Calculated properties

Task: estimate the EAM (force field) result for Pt5Co3 (P4/mmm).
Answer: softest optical mode frequency at q = 0 (negative if unstable) 49.13 1/cm

Q: What does MACE-MPA-0 (machine-learned potential) give for RhLaSi2 (Cmcm) (+1% uniaxial strain along [010])?
A: The energy relative to the unstrained structure is 0.782 meV per atom and the longitudinal stress in uniaxial tension (+) or compression (−) is 1.296 GPa.

Q: What does r2SCAN give for Sc5Co4In (P4/mmm) (remark: without LO-TO splitting)?
A: The top zone-centre optical mode is 299 1/cm.

Q: What does MVS give for NpSbSe (P4/nmm)?
A: The magnetic moment is 0.6 μB per atom.

Q: What does HSE06 give for AgLi2NaI4 (Ama2)?
A: The density is 3.719 g/cm3, the mean nearest-neighbor separation is 2.822 Å, the a-axis length is 9.462 Å, the b-axis length is 9.422 Å and the lattice constant c is 13.07 Å.

Q: What does HSE03 give for Bi8NiZnRh2 (I4/mmm)?
A: The calculated VBM–CBM gap is 0.0 eV.

Q: What does HSE06 give for zircon VGdO4 (+1.5% uniaxial strain along [110])?
A: The maximum local spin moment is 6.844 Bohr magnetons.

Q: What does SevenNet-l3i5 (machine-learned potential) give for Hg4CdSe2Te3 (I-4m2)?
A: The softest optical mode frequency at q = 0 (negative if unstable) is 16.44 1/cm.

Task: estimate the EAM (force field) result for AgCu2 (I4/mmm) (remark: doubtful: it relaxed to a cell whose proportions differ from the given one's by over 8%).
Answer: V/N 14 Å³/atom

Q: What does PET-MAD-S 1.6 (machine-learned potential) give for HgPb2S2Te (Cm)?
A: The K_0 is 21 GPa.

Q: What does PBEsol give for NiMnS2O8 (P-3m1)?
A: The softest optical mode frequency at q = 0 (negative if unstable) is 24.35 1/cm.

Task: estimate the rigid-ion Morse (force field) result for LiNbO3-type SnZnO3 (R3c) (+2.4% uniaxial strain along [1-100]).
Answer: V/N 11 Å³/atom

Q: What does PBEsol give for ScNa2SbS4 (P2/m)?
A: The ⟨d_NN⟩ (S site, 6-fold coordination) is 2.767 Å.

Task: estimate the vdW-DF-C09 result for V5Se4 (I4/m) (at 12 GPa).
Answer: calculated VBM–CBM gap 0.0 eV

Task: estimate the BEEF-vdW result for Ir3Ga (Fm-3m).
Answer: V/N 15 Å³/atom

Task: estimate the BLYP result for AlSc4SiNO8 (P2_1/c) (remark: doubtful).
Answer: electron band mass 5.90 mₑ